Simulation summary

We ran r2SCAN+rVV10 on hexafluorobutadiene adsorbed on fluorinated anatase TiO2(101), with 5.2 terminal F and 5.2 bridging F per nm² (molecular adsorption, coverage 0.86 nm⁻²) (remark: the gap nearly closes, so it's sensitive to the cell and method) and found that its shortest non-bonded adsorbate C to surface F distance is 2.79 Å.